Crystal & Space group & Case & Method & Calculated band-gap energy [eV] \\
\hline
ordered Sc0.5Ga0.5N & P3m1, No. 156 & external pressure of 6 GPa & HSE & 3.5 \\